Simulation summary

formula & symmetry & case & functional & remark & result \\
\hline
wurtzite GaN & P6_3mc & Ag interstitial defect (Ag_i) & HSE06 hybrid DFT & a lower state may be missing; a further charge may be stable; this method missed its lab check & lowest stable charge state 0.00 e \\
adsorbed CH2C on the Ru/Si-terminated (110) surface of CsCl-type RuSi & - & - & r²SCAN+rVV10//rev-vdW-DF2 & the same calculation in rev-vdW-DF2 missed its lab check & formation energy referenced to gas-phase CH4 and H2 2.41 eV \\
hexagonal SiC & P6_3mc & P_Si at a triple Shockley stacking fault (3SSF) of type (5,3) on (0001), 4H polytype, Zhdanov numbers counted towards the Si face, charge +1 & r²SCAN (VASP) & not checked against measurements; uncertain by about 0.01 eV from the potential step across the fault & energy change on moving the guest from a bulk cubic site on its lower-energy side of the polar fault to the site nearest the fault plane (negative if bound) 0.164 eV; energy change on moving the guest from a bulk cubic site on its lower-energy side of the polar fault to the lowest-energy site near the fault (negative if bound) 0.097 eV \\
clean (110) facet of W & - & reaction phenol → OPh* + H* (by O-H scission), 1.13 nm² cell, gas at 10 Pa & transition-state theory on r²SCAN+rVV10 & this method missed its lab check on sticking probabilities & common logarithm of the net per-site reaction rate in s⁻¹ at 150 °C, competition from other reactions ignored 4.4; common logarithm of the net per-site reaction rate in s⁻¹ at 250 °C, competition from other reactions ignored 4.4; common logarithm of the net per-site reaction rate in s⁻¹ at 350 °C, competition from other reactions ignored 4.3; common logarithm of the net per-site reaction rate in s⁻¹ at 450 °C, competition from other reactions ignored 4.3 \\